Calculations on an O atom (bonded to 2 In, 1 Ga and 1 Zn; 3.27 Å from the defect) at interstitial H (charge -1; as a hydroxyl; nearest metals Ga at 2.6 Å, Ga at 2.6 Å, Zn at 3.1 Å, Zn at 3.1 Å and Zn at 3.2 Å) in a-InGaZnO₄ model prepared by cooling at 3 K/ps with r²SCAN (remark: such values missed their lab check; a learned potential made the glass; metals trap two of the electrons, and in HSE06 such forms are almost never as stable as charge +1; includes a lasting rearrangement of the glass) yield a quadrupole coupling C_Q of ¹⁷O of 3.83 MHz and a field-gradient asymmetry η of 0.39. Calculations on an O atom (bonded to 3 Ga at 1.81 to 2.03 Å) in Ga₂O₃ in the amorphous phase (defect-free quenched configuration #3) with r²SCAN (remark: such values missed their lab check; a learned potential made the glass) yield a quadrupole coupling C_Q of ¹⁷O of 4.75 MHz and a field-gradient asymmetry η of 0.53. With LAK on r²SCAN geometries, we obtain for an O atom (bonded to 2 In and 2 Zn at 1.99 to 2.12 Å) in In-Ga-Zn oxide (amorphous, 1:1:2 metal atomic ratio) (defect-free quenched configuration #6) (remark: such values missed their lab check; a learned potential made the glass) a quadrupole coupling C_Q of ¹⁷O of -1.04 MHz. With LAK on r²SCAN geometries, we obtain for an O atom (bonded to 4 In at 2.09 to 2.54 Å) in In-Ga-Zn oxide (amorphous, 3:1:2 metal atomic ratio) (defect-free quenched configuration #7) (remark: such values missed their lab check; a learned potential made the glass; the sign means little, as η is near 1) a quadrupole coupling C_Q of ¹⁷O of -2.65 MHz.